Simulation summary

## gas-phase dissociation Ti(NH2)2(NMe2)2 → Ti(NH2)2(NMe2) + NMe2
B2GP-PLYP-D3(BJ)//ωB97X-D3(BJ) results
remark: not checked against measurements
BDE at 0 K: 3.44 eV

## the gas-phase dissociation AcOMe → CH3OC(O)CH2 + H, parent molecule: methyl acetate
r²SCAN-D4//ωB97X-D3(BJ) results
remark: not checked against measurements
BDE at 0 K: 3.95 eV

## reaction PCl3(g) → PCl2(g) + Cl(g)
CCSD(T)//ωB97X-D3(BJ) results
remark: not checked against measurements
BDE at 0 K: 3.22 eV

## reaction MnBr3(g) → MnBr2(g) + Br(g)
CCSD(T)//ωB97X-D3(BJ) results
remark: not checked against measurements
BDE at 0 K: 0.97 eV

## reaction WO2(OH)(g) → WO(OH)(g) + O(g)
B2GP-PLYP-D3(BJ)//ωB97X-D3(BJ) results
remark: not checked against measurements
BDE at 0 K: 7.39 eV

## reaction BH3(CO)(g) → BH2(CO)(g) + H(g)
CCSD(T)//ωB97X-D3(BJ) results
remark: not checked against measurements
BDE at 0 K: 3.34 eV

## reaction AsO2I(g) → AsO2(g) + I(g)
r²SCAN-D4//ωB97X-D3(BJ) results
remark: not checked against measurements
BDE at 0 K: 1.54 eV

## gas-phase dissociation AlCl2(dmp) → AlCl2 + dmp, dmp: 3-dimethylaminopropyl
PBE0-D3(BJ)//ωB97X-D3(BJ) results
remark: not checked against measurements
BDE at 0 K: 4.59 eV

## gas-phase dissociation GaMe2(PH3) → GaMe(PH3) + CH3
PBE0-D3(BJ)//ωB97X-D3(BJ) results
remark: not checked against measurements
BDE at 0 K: 1.66 eV

## reaction PCl2(SH)(g) → PCl(SH)(g) + Cl(g)
B2GP-PLYP-D3(BJ)//ωB97X-D3(BJ) results
remark: not checked against measurements
BDE at 0 K: 3.16 eV

## the gas-phase dissociation MoSF → MoS + F
r²SCAN-D4//ωB97X-D3(BJ) results
remark: not checked against measurements
BDE at 0 K: 5.67 eV

## gas-phase dissociation guan → (CH3)2CHNCNCH(CH3)2 + NMe2, parent molecule: the neutral radical of the N,N'-diisopropyl-2-dimethylamidoguanidinato ligand
B2GP-PLYP-D3(BJ)//ωB97X-D3(BJ) results
remark: not checked against measurements
BDE at 0 K: 0.56 eV

## the gas-phase dissociation MoCl4(NH2) → MoCl3(NH2) + Cl
r²SCAN-D4//ωB97X-D3(BJ) results
remark: not checked against measurements
BDE at 0 K: 2.74 eV

## gas-phase dissociation SnMe(NH2)3 → SnMe(NH2)2 + NH2
PBE0-D3(BJ)//ωB97X-D3(BJ) results
remark: not checked against measurements
BDE at 0 K: 3.02 eV

## gas-phase dissociation TaCpCl4 → TaCl4 + Cp
PBE0-D3(BJ)//ωB97X-D3(BJ) results
remark: not checked against measurements
BDE at 0 K: 2.90 eV

## gas-phase dissociation Ru(NMe2) → Ru + NMe2
PBE0-D3(BJ)//ωB97X-D3(BJ) results
remark: not checked against measurements; an atom's spin-orbit lowering may be too small
BDE at 0 K: 2.19 eV